Simulation summary

With DFT-r2SCAN, we obtain for the Sr-In-Sn compound SrIn3Sn in #63 an electronic DOS at the Fermi energy of 0.29 per eV per atom.